Relaxed structures from a DFT study of Co substituting for Si at the coincidence interface of tetragonal MoSi2(110) with Ti-terminated TiN(111)

They can include metastable forms and reference structures, such as a clean host or a free molecule. Learned potentials proposed many of the starting structures, and made any amorphous part.

A periodic cell (CoMo24N27Si47Ti36, net moment 2.4 μB), relaxed in r2SCAN with the first 30 atoms held:
135
Lattice="9.0347 0 0 4.4959 7.8367 0 1.122 0.6498 23.1592" pbc="T T T"
N 4.575 0.824 18.735
N 7.619 0.826 18.731
N 10.599 6.022 18.735
N 1.582 0.815 18.808
N 3.077 3.427 18.798
N 6.093 3.426 18.796
N 9.101 3.43 18.808
N 4.576 6.045 18.796
N 7.597 6.046 18.795
Ti 10.593 7.781 19.708
Ti 4.598 2.538 19.904
Ti 7.581 2.529 19.942
Ti 9.111 5.201 19.949
Ti 12.098 5.189 19.904
Ti 7.618 7.779 19.949
Ti 13.574 7.781 19.942
Ti 10.602 2.553 20.034
Ti 6.102 5.18 20.008
Si 3.794 1.314 22.154
Si 8.425 1.292 22.162
Si 6.063 2.586 22.18
Si 10.635 5.101 22.154
Si 12.868 6.437 22.18
Si 8.304 6.455 22.191
Mo 10.596 7.782 22.228
Mo 3.839 3.869 22.322
Mo 8.341 3.868 22.303
Mo 6.079 7.775 22.303
Si 10.629 2.568 22.502
Si 6.068 5.16 22.481
Mo 3.846 1.236 1.338
Mo 10.605 5.164 1.338
Si 8.358 6.472 1.303
Si 10.591 7.765 1.298
Mo 8.345 1.232 1.38
Si 6.102 2.547 1.352
Si 1.607 2.562 1.42
Si 3.817 3.841 1.412
Si 8.349 3.854 1.352
Mo 6.108 5.169 1.379
Si 3.831 6.468 1.352
Si 6.084 7.767 1.352
Si 2.734 0.576 3.622
Si 7.235 0.575 3.628
Si 4.96 1.866 3.624
Si 9.474 1.871 3.636
Mo 2.712 3.187 3.63
Mo 7.227 3.186 3.622
Si 4.985 4.504 3.645
Si 9.492 4.507 3.622
Si 7.214 5.796 3.639
Si 11.72 5.796 3.621
Mo 4.958 7.106 3.623
Mo 9.473 7.104 3.61
Mo 3.844 1.216 5.884
Mo 8.36 1.215 5.871
Si 6.112 2.534 5.9
Si 10.634 2.528 5.891
Si 3.835 3.824 5.894
Si 8.341 3.827 5.9
Mo 6.097 5.131 5.889
Mo 10.61 5.131 5.876
Si 8.353 6.445 5.888
Si 12.882 6.44 5.906
Si 6.08 7.733 5.905
Si 10.582 7.732 5.877
Si 7.254 0.562 8.104
Si 9.467 1.832 8.104
Mo 2.721 3.18 8.133
Mo 4.949 7.071 8.127
Mo 9.464 7.067 8.127
Si 2.7 0.532 8.232
Si 4.966 1.853 8.162
Mo 7.235 3.158 8.158
Si 4.973 4.47 8.213
Si 9.489 4.473 8.177
Si 7.205 5.773 8.224
Si 11.743 5.775 8.172
Si 10.629 2.339 10.165
Si 10.635 7.717 10.185
Mo 3.888 1.206 10.376
Mo 8.336 1.209 10.359
Mo 6.106 5.027 10.42
Mo 10.612 5.149 10.379
Si 6.134 2.448 10.474
Si 8.44 3.75 10.505
Si 3.743 3.783 10.501
Si 8.298 6.483 10.481
Si 12.976 6.492 10.507
Co 6.099 7.692 10.695
Ti 10.616 2.594 12.636
Ti 4.621 2.608 12.716
Ti 9.077 5.173 12.713
Ti 12.137 5.174 12.725
Ti 10.591 7.801 12.664
Ti 7.583 2.602 12.752
Ti 7.596 7.79 12.767
Ti 13.608 7.804 12.786
Ti 6.085 5.239 12.929
N 3.086 1.711 13.867
N 6.096 1.714 13.873
N 9.111 1.712 13.879
N 4.581 4.318 13.931
N 7.6 4.322 13.928
N 10.608 4.318 13.868
N 9.1 6.919 13.873
N 12.103 6.924 13.874
N 6.088 6.963 13.956
Ti 4.609 0.838 15.047
Ti 10.602 6.056 15.035
Ti 1.581 0.835 15.102
Ti 7.589 0.834 15.057
Ti 3.085 3.442 15.076
Ti 6.087 3.431 15.117
Ti 9.105 3.443 15.086
Ti 4.562 6.066 15.131
Ti 7.611 6.068 15.132
N 4.574 2.571 16.334
N 7.615 2.572 16.336
N 10.611 2.573 16.336
N 9.106 5.165 16.337
N 12.103 5.164 16.336
N 7.58 7.808 16.34
N 10.595 7.79 16.299
N 13.617 7.81 16.341
N 6.091 5.181 16.372
Ti 6.1 1.711 17.541
Ti 9.075 6.907 17.542
Ti 12.123 6.913 17.54
Ti 3.088 1.693 17.579
Ti 9.103 1.689 17.589
Ti 4.592 4.308 17.615
Ti 7.59 4.303 17.63
Ti 10.609 4.307 17.577
Ti 6.08 6.912 17.632

A periodic cell (CoMo24N27Si47Ti36, net moment 2.5 μB), relaxed in r2SCAN with the first 30 atoms held:
135
Lattice="9.0347 0 0 4.4959 7.8367 0 1.122 0.6498 23.1592" pbc="T T T"
N 4.575 0.824 18.735
N 7.619 0.826 18.731
N 10.599 6.022 18.735
N 1.582 0.815 18.808
N 3.077 3.427 18.798
N 6.093 3.426 18.796
N 9.101 3.43 18.808
N 4.576 6.045 18.796
N 7.597 6.046 18.795
Ti 10.593 7.781 19.708
Ti 4.598 2.538 19.904
Ti 7.581 2.529 19.942
Ti 9.111 5.201 19.949
Ti 12.098 5.189 19.904
Ti 7.618 7.779 19.949
Ti 13.574 7.781 19.942
Ti 10.602 2.553 20.034
Ti 6.102 5.18 20.008
Si 3.794 1.314 22.154
Si 8.425 1.292 22.162
Si 6.063 2.586 22.18
Si 10.635 5.101 22.154
Si 12.868 6.437 22.18
Si 8.304 6.455 22.191
Mo 10.596 7.782 22.228
Mo 3.839 3.869 22.322
Mo 8.341 3.868 22.303
Mo 6.079 7.775 22.303
Si 10.629 2.568 22.502
Si 6.068 5.16 22.481
Mo 3.845 1.259 1.338
Si 8.348 3.879 1.35
Mo 10.604 5.188 1.338
Si 8.357 6.496 1.304
Si 10.59 7.79 1.296
Mo 8.343 1.256 1.381
Si 1.605 2.586 1.419
Si 6.101 2.571 1.353
Si 3.814 3.866 1.412
Mo 6.106 5.193 1.377
Si 3.83 6.492 1.352
Si 6.082 7.792 1.351
Si 2.732 0.624 3.626
Si 7.231 0.623 3.63
Si 4.958 1.915 3.619
Si 9.469 1.919 3.634
Mo 2.708 3.235 3.63
Mo 7.223 3.233 3.622
Si 4.981 4.552 3.645
Si 9.488 4.554 3.622
Si 7.21 5.842 3.637
Si 11.717 5.844 3.618
Mo 4.953 7.153 3.622
Mo 9.47 7.152 3.61
Mo 3.84 1.285 5.885
Mo 8.356 1.282 5.871
Si 6.101 2.602 5.906
Si 10.629 2.601 5.886
Si 3.834 3.895 5.897
Si 8.333 3.896 5.905
Mo 6.087 5.207 5.889
Mo 10.607 5.203 5.875
Si 8.351 6.514 5.881
Si 12.875 6.51 5.901
Si 6.069 7.8 5.898
Si 10.578 7.806 5.88
Si 7.247 0.663 8.107
Si 9.462 1.931 8.099
Mo 2.716 3.266 8.127
Mo 7.233 3.263 8.126
Mo 9.457 7.153 8.13
Si 2.717 0.641 8.161
Si 4.985 1.963 8.233
Si 4.977 4.554 8.232
Si 9.472 4.559 8.169
Si 7.205 5.862 8.206
Si 11.726 5.861 8.171
Mo 4.947 7.174 8.16
Si 10.579 2.615 10.173
Si 10.587 7.971 10.173
Mo 3.806 1.278 10.373
Mo 8.364 1.276 10.357
Mo 10.599 5.208 10.376
Mo 6.078 5.297 10.427
Si 3.84 3.831 10.502
Si 8.289 3.818 10.516
Si 8.395 6.535 10.466
Si 12.817 6.561 10.478
Si 6.043 7.912 10.506
Co 6.079 2.659 10.684
Ti 10.615 2.551 12.648
Ti 9.073 5.174 12.714
Ti 12.134 5.173 12.718
Ti 7.562 7.738 12.711
Ti 10.592 7.774 12.652
Ti 4.59 2.558 12.769
Ti 7.603 2.551 12.785
Ti 13.626 7.75 12.754
Ti 6.093 5.124 12.939
N 3.071 1.67 13.878
N 6.093 1.675 13.885
N 9.119 1.675 13.886
N 4.563 4.28 13.936
N 7.619 4.279 13.938
N 10.605 4.29 13.865
N 6.083 6.901 13.931
N 9.087 6.901 13.863
N 12.108 6.899 13.868
Ti 4.595 0.796 15.047
Ti 10.603 6.036 15.037
Ti 1.581 0.8 15.09
Ti 7.595 0.794 15.057
Ti 3.079 3.425 15.087
Ti 6.089 3.397 15.134
Ti 9.105 3.421 15.095
Ti 4.558 6.032 15.121
Ti 7.609 6.039 15.12
N 10.61 2.549 16.337
N 4.568 2.55 16.339
N 7.619 2.551 16.341
N 12.1 5.149 16.334
N 9.106 5.151 16.335
N 7.574 7.785 16.338
N 10.593 7.77 16.299
N 13.619 7.787 16.339
N 6.09 5.166 16.372
Ti 6.101 1.702 17.541
Ti 9.076 6.897 17.538
Ti 12.122 6.903 17.538
Ti 3.086 1.685 17.58
Ti 9.103 1.682 17.59
Ti 4.592 4.302 17.619
Ti 7.589 4.297 17.633
Ti 10.609 4.3 17.577
Ti 6.08 6.904 17.631

A periodic cell (CoMo24N27Si47Ti36, net moment 2.6 μB), relaxed in r2SCAN with the first 30 atoms held:
135
Lattice="9.0347 0 0 4.4959 7.8367 0 1.122 0.6498 23.1592" pbc="T T T"
N 4.575 0.824 18.735
N 7.619 0.826 18.731
N 10.599 6.022 18.735
N 1.582 0.815 18.808
N 3.077 3.427 18.798
N 6.093 3.426 18.796
N 9.101 3.43 18.808
N 4.576 6.045 18.796
N 7.597 6.046 18.795
Ti 10.593 7.781 19.708
Ti 4.598 2.538 19.904
Ti 7.581 2.529 19.942
Ti 9.111 5.201 19.949
Ti 12.098 5.189 19.904
Ti 7.618 7.779 19.949
Ti 13.574 7.781 19.942
Ti 10.602 2.553 20.034
Ti 6.102 5.18 20.008
Si 3.794 1.314 22.154
Si 8.425 1.292 22.162
Si 6.063 2.586 22.18
Si 10.635 5.101 22.154
Si 12.868 6.437 22.18
Si 8.304 6.455 22.191
Mo 10.596 7.782 22.228
Mo 3.839 3.869 22.322
Mo 8.341 3.868 22.303
Mo 6.079 7.775 22.303
Si 10.629 2.568 22.502
Si 6.068 5.16 22.481
Mo 3.854 1.254 1.337
Si 8.358 3.873 1.349
Mo 10.614 5.183 1.337
Si 8.366 6.491 1.303
Si 6.091 7.786 1.349
Si 10.599 7.784 1.296
Mo 8.352 1.25 1.381
Si 1.614 2.58 1.418
Si 6.111 2.566 1.352
Si 3.824 3.86 1.412
Mo 6.116 5.188 1.376
Si 3.84 6.487 1.352
Si 2.75 0.613 3.621
Si 7.251 0.612 3.631
Si 4.977 1.904 3.617
Si 9.489 1.908 3.633
Mo 2.727 3.225 3.627
Mo 7.243 3.224 3.622
Si 5.001 4.542 3.642
Si 9.508 4.544 3.621
Si 7.228 5.831 3.639
Si 11.736 5.833 3.617
Mo 4.973 7.142 3.622
Mo 9.489 7.141 3.606
Mo 3.871 1.265 5.874
Mo 8.382 1.267 5.872
Si 6.133 2.589 5.906
Si 10.652 2.582 5.888
Si 3.865 3.884 5.886
Si 8.361 3.878 5.898
Mo 6.118 5.189 5.894
Mo 10.631 5.192 5.874
Si 8.379 6.498 5.878
Si 12.905 6.495 5.906
Si 6.097 7.787 5.898
Si 10.607 7.789 5.871
Si 7.285 0.632 8.104
Si 9.505 1.917 8.124
Mo 2.741 3.232 8.073
Mo 9.492 7.142 8.125
Si 2.752 0.621 8.163
Si 4.99 1.942 8.172
Mo 7.265 3.23 8.167
Si 9.516 4.541 8.163
Si 7.242 5.839 8.191
Si 11.775 5.825 8.172
Mo 4.99 7.158 8.167
Si 4.978 4.529 8.284
Si 10.758 2.643 10.184
Si 10.661 7.82 10.183
Mo 3.886 1.264 10.374
Mo 8.369 1.26 10.366
Mo 6.191 5.231 10.411
Mo 10.638 5.205 10.374
Si 6.091 2.616 10.491
Si 8.452 3.794 10.506
Si 12.908 6.446 10.491
Si 8.435 6.53 10.463
Si 6.07 7.907 10.506
Co 3.912 3.911 10.676
Ti 10.587 2.544 12.649
Ti 9.043 5.171 12.707
Ti 7.558 7.735 12.707
Ti 10.558 7.76 12.658
Ti 4.58 2.547 12.769
Ti 7.594 2.569 12.766
Ti 12.096 5.169 12.77
Ti 13.615 7.773 12.765
Ti 6.038 5.143 12.936
N 3.064 1.673 13.872
N 6.086 1.676 13.873
N 9.095 1.68 13.885
N 7.584 4.29 13.93
N 10.583 4.289 13.872
N 6.068 6.908 13.93
N 9.067 6.897 13.871
N 12.09 6.909 13.873
N 4.543 4.277 13.95
Ti 4.585 0.798 15.046
Ti 7.585 0.806 15.048
Ti 10.581 6.044 15.046
Ti 1.568 0.811 15.093
Ti 3.069 3.423 15.093
Ti 6.07 3.404 15.134
Ti 9.091 3.422 15.092
Ti 4.546 6.036 15.134
Ti 7.592 6.043 15.115
N 4.562 2.55 16.339
N 7.609 2.556 16.34
N 10.598 2.551 16.338
N 9.093 5.153 16.335
N 12.089 5.152 16.339
N 7.568 7.787 16.335
N 10.584 7.776 16.301
N 13.611 7.793 16.34
N 6.082 5.169 16.373
Ti 6.096 1.703 17.54
Ti 9.07 6.898 17.542
Ti 12.118 6.905 17.54
Ti 3.083 1.685 17.579
Ti 9.099 1.682 17.59
Ti 4.588 4.303 17.62
Ti 7.585 4.299 17.63
Ti 10.604 4.3 17.579
Ti 6.076 6.905 17.63

A periodic cell (CoMo24N27Si47Ti36, net moment 2.6 μB), relaxed in r2SCAN with the first 30 atoms held:
135
Lattice="9.0347 0 0 4.4959 7.8367 0 1.122 0.6498 23.1592" pbc="T T T"
N 4.575 0.824 18.735
N 7.619 0.826 18.731
N 10.599 6.022 18.735
N 1.582 0.815 18.808
N 3.077 3.427 18.798
N 6.093 3.426 18.796
N 9.101 3.43 18.808
N 4.576 6.045 18.796
N 7.597 6.046 18.795
Ti 10.593 7.781 19.708
Ti 4.598 2.538 19.904
Ti 7.581 2.529 19.942
Ti 9.111 5.201 19.949
Ti 12.098 5.189 19.904
Ti 7.618 7.779 19.949
Ti 13.574 7.781 19.942
Ti 10.602 2.553 20.034
Ti 6.102 5.18 20.008
Si 3.794 1.314 22.154
Si 8.425 1.292 22.162
Si 6.063 2.586 22.18
Si 10.635 5.101 22.154
Si 12.868 6.437 22.18
Si 8.304 6.455 22.191
Mo 10.596 7.782 22.228
Mo 3.839 3.869 22.322
Mo 8.341 3.868 22.303
Mo 6.079 7.775 22.303
Si 10.629 2.568 22.502
Si 6.068 5.16 22.481
Mo 3.839 1.245 1.336
Mo 10.598 5.174 1.336
Si 8.352 6.482 1.302
Si 10.585 7.776 1.296
Mo 8.338 1.242 1.379
Si 1.599 2.572 1.419
Si 6.095 2.557 1.351
Si 3.81 3.852 1.411
Si 8.343 3.864 1.35
Mo 6.101 5.179 1.378
Si 3.825 6.478 1.351
Si 6.076 7.777 1.351
Si 2.72 0.595 3.619
Si 7.221 0.595 3.627
Si 4.947 1.886 3.618
Si 9.459 1.891 3.635
Mo 2.698 3.207 3.626
Mo 7.213 3.206 3.622
Si 4.972 4.525 3.647
Si 9.478 4.527 3.619
Si 7.199 5.815 3.636
Si 11.706 5.816 3.618
Mo 4.943 7.125 3.622
Mo 9.459 7.123 3.607
Mo 3.821 1.249 5.873
Mo 8.342 1.244 5.871
Si 6.092 2.562 5.898
Si 10.612 2.558 5.881
Si 3.816 3.854 5.889
Si 8.319 3.856 5.904
Mo 6.075 5.163 5.894
Mo 10.594 5.156 5.873
Si 8.33 6.469 5.877
Si 12.862 6.472 5.898
Si 6.058 7.76 5.904
Si 10.566 7.764 5.878
Si 7.221 0.594 8.121
Si 9.44 1.879 8.098
Mo 2.699 3.207 8.125
Mo 9.451 7.118 8.073
Si 2.707 0.569 8.173
Si 4.943 1.891 8.161
Mo 7.202 3.195 8.165
Si 4.95 4.511 8.199
Si 9.449 4.528 8.173
Si 11.709 5.808 8.161
Mo 4.929 7.12 8.165
Si 7.214 5.822 8.28
Si 10.561 2.528 10.169
Si 10.481 7.715 10.189
Mo 3.821 1.244 10.372
Mo 8.332 1.237 10.362
Mo 6.011 5.125 10.42
Mo 10.588 5.158 10.372
Si 6.11 2.489 10.478
Si 3.732 3.806 10.495
Si 8.36 3.865 10.513
Si 12.809 6.524 10.478
Si 6.086 7.79 10.513
Co 8.262 6.43 10.664
Ti 10.633 2.57 12.642
Ti 4.614 2.595 12.716
Ti 12.155 5.175 12.717
Ti 10.598 7.783 12.666
Ti 7.597 2.574 12.764
Ti 9.102 5.174 12.76
Ti 7.59 7.784 12.76
Ti 13.621 7.774 12.764
Ti 6.124 5.193 12.943
N 3.093 1.704 13.877
N 6.101 1.699 13.873
N 9.121 1.696 13.878
N 4.593 4.305 13.93
N 7.624 4.296 13.938
N 10.625 4.299 13.877
N 6.093 6.94 13.938
N 9.101 6.917 13.878
N 12.117 6.911 13.873
Ti 4.614 0.824 15.048
Ti 10.618 6.056 15.048
Ti 1.584 0.824 15.097
Ti 7.604 0.817 15.055
Ti 3.097 3.439 15.078
Ti 6.099 3.417 15.122
Ti 9.111 3.429 15.096
Ti 4.571 6.055 15.123
Ti 7.617 6.058 15.135
N 4.578 2.565 16.337
N 7.623 2.562 16.338
N 10.618 2.563 16.337
N 9.113 5.16 16.34
N 12.11 5.159 16.337
N 7.583 7.801 16.34
N 10.602 7.786 16.302
N 13.623 7.802 16.338
N 6.096 5.176 16.374
Ti 6.103 1.706 17.538
Ti 9.078 6.903 17.545
Ti 12.124 6.91 17.538
Ti 3.09 1.69 17.579
Ti 9.105 1.686 17.591
Ti 4.595 4.307 17.617
Ti 7.591 4.301 17.633
Ti 10.612 4.303 17.579
Ti 6.082 6.909 17.633

A periodic cell (CoMo24N27Si47Ti36, net moment 2.1 μB), relaxed in r2SCAN with the first 30 atoms held:
135
Lattice="9.0347 0 0 4.4959 7.8367 0 1.122 0.6498 23.1592" pbc="T T T"
N 4.575 0.824 18.735
N 7.619 0.826 18.731
N 10.599 6.022 18.735
N 1.582 0.815 18.808
N 3.077 3.427 18.798
N 6.093 3.426 18.796
N 9.101 3.43 18.808
N 4.576 6.045 18.796
N 7.597 6.046 18.795
Ti 10.593 7.781 19.708
Ti 4.598 2.538 19.904
Ti 7.581 2.529 19.942
Ti 9.111 5.201 19.949
Ti 12.098 5.189 19.904
Ti 7.618 7.779 19.949
Ti 13.574 7.781 19.942
Ti 10.602 2.553 20.034
Ti 6.102 5.18 20.008
Si 3.794 1.314 22.154
Si 8.425 1.292 22.162
Si 6.063 2.586 22.18
Si 10.635 5.101 22.154
Si 12.868 6.437 22.18
Si 8.304 6.455 22.191
Mo 10.596 7.782 22.228
Mo 3.839 3.869 22.322
Mo 8.341 3.868 22.303
Mo 6.079 7.775 22.303
Si 10.629 2.568 22.502
Si 6.068 5.16 22.481
Mo 3.849 1.251 1.34
Mo 10.608 5.18 1.34
Si 8.361 6.488 1.306
Si 10.595 7.781 1.299
Mo 8.348 1.248 1.383
Si 1.608 2.577 1.422
Si 6.105 2.563 1.356
Si 3.819 3.857 1.414
Si 8.352 3.87 1.353
Mo 6.111 5.185 1.378
Si 3.834 6.484 1.356
Si 6.086 7.783 1.353
Si 2.738 0.607 3.628
Si 7.242 0.607 3.639
Si 4.966 1.898 3.624
Si 9.478 1.902 3.642
Mo 2.716 3.218 3.631
Mo 7.232 3.216 3.627
Si 4.99 4.535 3.648
Si 9.496 4.536 3.628
Si 7.22 5.826 3.642
Si 11.726 5.826 3.624
Mo 4.961 7.137 3.627
Mo 9.478 7.135 3.613
Mo 3.852 1.257 5.883
Mo 8.367 1.258 5.889
Si 6.121 2.579 5.907
Si 10.634 2.571 5.901
Si 3.851 3.875 5.894
Si 8.348 3.869 5.915
Mo 6.106 5.181 5.89
Mo 10.615 5.179 5.883
Si 8.36 6.486 5.891
Si 12.891 6.489 5.907
Si 6.084 7.779 5.915
Si 10.588 7.777 5.882
Si 7.262 0.618 8.12
Mo 2.773 3.25 8.068
Mo 9.461 7.124 8.128
Si 2.716 0.63 8.203
Si 4.981 1.91 8.164
Si 9.475 1.899 8.173
Mo 7.233 3.229 8.182
Si 4.977 4.527 8.23
Si 9.506 4.506 8.203
Si 7.215 5.823 8.229
Si 11.744 5.833 8.164
Mo 4.973 7.13 8.182
Co 10.644 2.577 10.152
Si 10.612 7.791 10.19
Mo 3.902 1.23 10.386
Mo 8.272 1.202 10.393
Mo 10.617 5.236 10.386
Si 6.123 2.566 10.483
Si 8.525 3.703 10.518
Si 3.714 3.796 10.518
Mo 6.09 5.171 10.451
Si 8.365 6.49 10.466
Si 12.881 6.497 10.483
Si 6.028 8.014 10.517
Ti 10.597 2.551 12.611
Ti 4.599 2.583 12.728
Ti 9.058 5.168 12.705
Ti 12.136 5.167 12.729
Ti 7.563 7.75 12.705
Ti 10.578 7.772 12.67
Ti 7.58 2.574 12.768
Ti 13.612 7.76 12.768
Ti 6.085 5.171 12.967
N 3.075 1.685 13.854
N 6.087 1.686 13.868
N 9.105 1.686 13.867
N 4.567 4.291 13.942
N 7.603 4.294 13.941
N 10.599 4.293 13.854
N 6.081 6.923 13.941
N 9.078 6.903 13.858
N 12.099 6.906 13.868
Ti 4.594 0.811 15.035
Ti 10.596 6.046 15.036
Ti 1.576 0.817 15.084
Ti 7.591 0.809 15.053
Ti 3.074 3.426 15.072
Ti 6.08 3.401 15.132
Ti 9.101 3.425 15.084
Ti 4.548 6.046 15.132
Ti 7.613 6.055 15.13
N 4.564 2.556 16.333
N 7.616 2.558 16.337
N 10.607 2.556 16.333
N 9.104 5.154 16.333
N 12.095 5.151 16.332
N 7.573 7.796 16.334
N 10.587 7.777 16.297
N 13.617 7.798 16.337
N 6.086 5.171 16.373
Ti 6.099 1.703 17.538
Ti 9.073 6.9 17.539
Ti 12.12 6.907 17.538
Ti 3.088 1.687 17.574
Ti 9.1 1.683 17.587
Ti 4.589 4.303 17.619
Ti 7.589 4.299 17.631
Ti 10.607 4.303 17.574
Ti 6.078 6.908 17.63

A periodic cell (CoMo24N27Si47Ti36, net moment 2 μB), relaxed in r2SCAN with the first 30 atoms held:
135
Lattice="9.0347 0 0 4.4959 7.8367 0 1.122 0.6498 23.1592" pbc="T T T"
N 4.575 0.824 18.735
N 7.619 0.826 18.731
N 10.599 6.022 18.735
N 1.582 0.815 18.808
N 3.077 3.427 18.798
N 6.093 3.426 18.796
N 9.101 3.43 18.808
N 4.576 6.045 18.796
N 7.597 6.046 18.795
Ti 10.593 7.781 19.708
Ti 4.598 2.538 19.904
Ti 7.581 2.529 19.942
Ti 9.111 5.201 19.949
Ti 12.098 5.189 19.904
Ti 7.618 7.779 19.949
Ti 13.574 7.781 19.942
Ti 10.602 2.553 20.034
Ti 6.102 5.18 20.008
Si 3.794 1.314 22.154
Si 8.425 1.292 22.162
Si 6.063 2.586 22.18
Si 10.635 5.101 22.154
Si 12.868 6.437 22.18
Si 8.304 6.455 22.191
Mo 10.596 7.782 22.228
Mo 3.839 3.869 22.322
Mo 8.341 3.868 22.303
Mo 6.079 7.775 22.303
Si 10.629 2.568 22.502
Si 6.068 5.16 22.481
Mo 3.84 1.247 1.34
Mo 10.6 5.175 1.34
Si 8.354 6.484 1.305
Si 10.587 7.777 1.3
Mo 8.34 1.243 1.382
Si 1.601 2.573 1.422
Si 6.097 2.558 1.354
Si 3.811 3.853 1.414
Si 8.344 3.865 1.355
Mo 6.102 5.18 1.38
Si 3.826 6.48 1.354
Si 6.077 7.778 1.355
Si 2.724 0.598 3.626
Si 7.225 0.597 3.635
Si 4.952 1.889 3.625
Si 9.461 1.892 3.644
Mo 2.701 3.21 3.633
Mo 7.218 3.207 3.627
Si 4.973 4.526 3.649
Si 9.482 4.53 3.626
Si 7.202 5.817 3.642
Si 11.71 5.819 3.625
Mo 4.946 7.129 3.627
Mo 9.463 7.126 3.612
Mo 8.345 1.246 5.891
Mo 3.83 1.251 5.883
Si 6.095 2.564 5.915
Si 10.621 2.564 5.892
Si 3.824 3.86 5.901
Si 8.321 3.855 5.904
Mo 6.075 5.164 5.891
Mo 10.599 5.163 5.883
Si 8.334 6.472 5.885
Si 12.864 6.474 5.915
Si 6.058 7.763 5.904
Si 10.574 7.769 5.889
Si 9.449 1.885 8.114
Mo 2.714 3.217 8.13
Mo 9.407 7.093 8.071
Si 2.701 0.594 8.165
Si 7.234 0.602 8.178
Si 4.962 1.874 8.197
Mo 7.204 3.214 8.184
Si 4.959 4.517 8.237
Si 9.467 4.511 8.166
Si 7.197 5.814 8.224
Si 11.702 5.835 8.197
Mo 4.946 7.113 8.183
Si 10.594 2.548 10.179
Co 10.566 7.765 10.181
Mo 3.799 1.261 10.387
Mo 8.417 1.287 10.388
Mo 10.592 5.131 10.387
Si 6.145 2.388 10.481
Si 3.77 3.829 10.503
Si 8.368 3.819 10.505
Mo 6.083 5.169 10.455
Si 8.421 6.523 10.48
Si 12.736 6.605 10.481
Si 6.05 7.822 10.505
Ti 10.618 7.796 12.617
Ti 4.614 2.597 12.716
Ti 10.631 2.57 12.651
Ti 9.072 5.172 12.72
Ti 12.156 5.174 12.716
Ti 7.573 7.76 12.72
Ti 7.608 2.588 12.771
Ti 13.638 7.776 12.77
Ti 6.095 5.176 12.97
N 9.107 6.92 13.841
N 3.095 1.693 13.864
N 6.104 1.695 13.853
N 9.122 1.696 13.882
N 4.579 4.297 13.945
N 7.614 4.303 13.946
N 10.616 4.307 13.865
N 6.094 6.928 13.946
N 12.115 6.916 13.853
Ti 4.607 0.823 15.03
Ti 7.601 0.815 15.049
Ti 10.613 6.051 15.03
Ti 1.589 0.819 15.091
Ti 3.091 3.436 15.079
Ti 6.095 3.407 15.131
Ti 9.109 3.436 15.091
Ti 4.561 6.056 15.131
Ti 7.62 6.059 15.133
N 4.573 2.559 16.332
N 7.623 2.561 16.337
N 10.616 2.561 16.336
N 9.113 5.16 16.334
N 12.103 5.157 16.332
N 7.583 7.801 16.334
N 10.598 7.783 16.292
N 13.622 7.802 16.337
N 6.094 5.175 16.374
Ti 6.102 1.705 17.538
Ti 9.078 6.903 17.536
Ti 12.123 6.909 17.538
Ti 3.091 1.688 17.574
Ti 9.104 1.685 17.586
Ti 4.594 4.306 17.617
Ti 7.591 4.301 17.633
Ti 10.61 4.306 17.574
Ti 6.081 6.909 17.632
